- CoxRh1−xAl (x = 0.733) [Pm-3m, No. 221], chemically disordered alloy: r2SCAN meta-GGA average sphere-integrated spin moment magnitude per Co atom 0.68 μ_B, average sphere-integrated spin moment magnitude per Rh atom 0.07 μ_B
- Ca3.5Sr0.5IrO6 [R-3c, No. 167], chemically disordered alloy: r2SCAN meta-GGA average sphere-integrated spin moment magnitude per Ir atom 0.46 μ_B, average sphere-integrated spin moment magnitude per O atom 0.06 μ_B
- Sc0.25Mn0.75S [Fm-3m], random alloy: r2SCAN meta-GGA average sphere-integrated spin moment magnitude per Mn atom 4.24 μ_B, average sphere-integrated spin moment magnitude per Sc atom 0.14 μ_B
- MoxMn1−xTe2 (x = 0.65) [P6_3/mmc, No. 194], chemically disordered alloy: r2SCAN+rVV10 average sphere-integrated spin moment magnitude per Mo atom 0.37 μ_B, average sphere-integrated spin moment magnitude per Mn atom 3.33 μ_B, average sphere-integrated spin moment magnitude per Te atom 0.06 μ_B
- LuxGd1−xTaO4 (x = 0.125) [P2/c, No. 13], chemically disordered alloy: r2SCAN meta-GGA average sphere-integrated spin moment magnitude per Gd atom 6.87 μ_B
- ZrFeSi0.5P0.5 [Pnma], random alloy: r2SCAN meta-GGA average sphere-integrated spin moment magnitude per Fe atom 2.34 μ_B
- (VxRu1−x)2O5 (x = 0.875) [Pmmn, No. 59], chemically disordered alloy: r2SCAN+rVV10 average sphere-integrated spin moment magnitude per Ru atom 0.35 μ_B
- GaxFe1−xP (x = 0.938) [F-43m, No. 216], chemically disordered alloy: r2SCAN meta-GGA average sphere-integrated spin moment magnitude per Fe atom 3.35 μ_B
- SrMo0.75Co0.25O3 [P4/mmm], random alloy: r2SCAN+U (remark: The cell didn't keep the structure that is given, since the atoms of one kind of site moved 0.19 Å together, so its values are those of a distorted form; One of its two starts of the spins gave no result, and may have been far lower, so its energies are only upper limits) average sphere-integrated spin moment magnitude per Co atom 2.53 μ_B, average sphere-integrated spin moment magnitude per Mo atom 0.64 μ_B
- VxSn1−xO2 (x = 0.5) [Pmma, No. 51], chemically disordered alloy: r2SCAN+U average sphere-integrated spin moment magnitude per V atom 0.83 μ_B
- Cr0.75Ta2.25B4 [Immm], random alloy: r2SCAN meta-GGA average sphere-integrated spin moment magnitude per Cr atom 1.92 μ_B